Computed values

Formula  Space group  Case  Functional  Result
ordered Ta$_{0.25}$Nb$_{0.75}$Mo  Pmmm  +1.6% axial strain in the [010] direction  GGA-PBEsol  density of electronic states g(E) within roughly 0.2 eV on either side of the Fermi level 0.605 states/eV per atom; total energy per atom referenced to zero strain 3.205 meV atom⁻¹; longitudinal stress in uniaxial tension (+) or compression (−) 3.469 GPa
Sr4CaCdO6  C2/m  -  HSE06  theoretical energy gap 4.2 eV